r²SCAN run on Hf2Ir3Zn2 (No. 12) finished: shortest Ir–Zn bond length = 2.57 Å, shortest Hf–Ir bond length = 2.69 Å